Simulation summary

1. Hf2TiC3 [I4/mmm]: vdW-DF2 volume per atom 12.5 Å³ per atom
2. Zr2InN [P63/mmc], (0001) plane strained biaxially by +1.5%, remaining dimensions unchanged: r2SCAN meta-GGA average nearest-neighbor distance 2.506 Å, shortest N–neighbor distance in the first coordination shell 2.292 Å, largest N–ligand distance in the first coordination shell 2.292 Å
3. SrLa2CSn [P4/mmm]: r2SCAN meta-GGA cell parameter a 5.210 Å, cell parameter along the c axis 5.344 Å, D_calc 5.680 g/cm^3, average nearest-neighbor distance 2.834 Å, mean Sr–neighbor distance (2 nearest neighbors) 2.672 Å
4. Ni3S [Cmcm]: DFT (PBEsol) volume per atom 11.2 Å³ per atom
5. GaIn4As5 [Cm]: DFT (PBEsol) formation energy per atom -0.21 eV atom⁻¹
6. Ta3Co4Rh [Cmmm]: HSE06 hybrid DFT (remark: doubtful: the cell and its end members may not have kept one structure) enthalpy of mixing ΔH_mix from the Cmmm end members Ta3Rh5 and Ta3Co5 11.01 meV per atom
7. alpha-rhombohedral B, under uniaxial strain of +1.5% in the [11-20] direction: DFT (PBEsol) ΔE vs. the undeformed cell 2.052 meV per atom, applied uniaxial stress (σ > 0 for tension) 5.942 GPa
8. Al2PBi [I-42d]: PET-OMAD-S (machine-learned potential) bulk modulus 59 GPa
9. ScAlCl6 [C2], on the lattice of YAlCl6: optB88-vdW calculated direct band gap 3.365 eV
10. CsRbIn2I6 [Cm]: DFT (PBEsol) volume per atom 51.5 Å³ per atom
11. NaAsS2 [Pm]: DFT (PBEsol) Debye temperature from elastic constants 243.1 K
12. Zr2AgAl3 [R-3m]: DFT (PBEsol) basal-plane ρλ 20.86 10⁻¹⁶ Ω m², ρλ along the c-axis 19.83 10⁻¹⁶ Ω m², ν_VRH 0.231, polycrystalline longitudinal sound velocity 6.292 km/s, polycrystalline shear wave velocity 3.724 km/s, Debye temperature from elastic constants 472.9 K
13. KBrCl2 [R-3m], strained +1.5% in shear between [1-100] and [0001]: DFT (PBEsol) lowest optical phonon frequency at Γ (imaginary shown as negative) 77.44 cm⁻¹, mean electronic dielectric constant ε_∞ 2.625, n_∞ (orientational average) 1.620
14. Cd5ZnSeS3Te2 [Cm], -1% equibiaxial strain in (010): HSE06 hybrid DFT lowest optical phonon frequency at Γ (imaginary shown as negative) 35.01 cm⁻¹
15. Ba3Zr2PbO9 [P-3m1], -2.25% equibiaxial strain in (0001): B1WC calculated band gap 4.53 eV
16. MgZrIrCo [F-43m]: HSE06 hybrid DFT calculated band gap 0.00 eV
17. GeSi7 [P3m1]: HSE06 hybrid DFT calculated direct band gap 1.500 eV
18. La2ScGa2 [Immm]: HSE06 hybrid DFT volume per atom 27.3 Å³ per atom
19. BaPb3S4 [Cmmm], +1.6% uniaxial strain along [010], other dimensions held: DFT (PBEsol) (remark: doubtful) mean electronic dielectric constant ε_∞ 11.86, n_∞ (orientational average) 3.443
20. Nb3WO8 [Pm-3m], under uniaxial strain of +2.4% in the [111] direction: r2SCAN meta-GGA (remark: doubtful) lowest optical phonon frequency at Γ (imaginary shown as negative) -194.2 cm⁻¹
21. TiCuAg [I4mm]: DFT (PBEsol) average DOS within approximately ±0.2 eV of the Fermi level 0.631 states/eV per atom, average band velocity magnitude at E_F 2.170 10⁵ m/s, near-E_F spin polarization -2.59 %, C11 155.1 GPa, C12 159.6 GPa, C13 111.5 GPa
22. Fe2Si [P-3m1]: HSE06 hybrid DFT (remark: doubtful: the cell's symmetry or starting geometry may have kept it from a lower structure) net spin moment 1.64 μ_B/atom
23. NaO3 [P21], at 10 gigapascals: r2SCAN meta-GGA average nearest-neighbor distance 1.561 Å, shortest O–neighbor distance in the first coordination shell 1.335 Å, largest O–ligand distance in the first coordination shell 1.342 Å
24. Cs2SeN2 [R-3m]: AM05 volume per atom 30.9 Å³ per atom
25. SrZn2GeSi [Fmm2]: HSE06 hybrid DFT volume per atom 19.9 Å³ per atom
26. anti-K2NiF4-type Ca4Bi2O, strained +6.75% in shear between [001] and [110]: revTPSS calculated band gap 0.69 eV
27. TiNiIrSn [I-4m2]: SevenNet-0 (machine-learned potential) C11 177.0 GPa, C12 124.2 GPa, C13 161.2 GPa, C33 207.7 GPa, C44 33.12 GPa
28. Sr2TiPbO6 [Fm-3m]: HISS calculated direct band gap 4.274 eV
29. PdSn2 [Fm-3m], under uniaxial strain of -1.5% in the [001] direction: r2SCAN meta-GGA lowest optical phonon frequency at Γ (imaginary shown as negative) 124.4 cm⁻¹
30. GaBNAs [P-6m2], -1% equibiaxial strain in (0001): DFT-LDA (remark: doubtful: the gap is so narrow that the bands may be crossed or inverted) calculated band gap 0.09 eV
31. α-Sn [Fd-3m]: rSCAN average DOS within approximately ±0.2 eV of the Fermi level 0.030 states/eV per atom
32. Sc3Al4Ge2 [P-62m], in the unit cell of Y3Al4Ge2: r2SCAN meta-GGA phonon-induced electrical resistivity parallel to the basal plane at room temperature 128.5 uOhm cm, phonon contribution to the c-axis resistivity at room temperature 96.98 uOhm cm, λ 0.786, electronic mean free path ℓ at room temperature 2.314 nm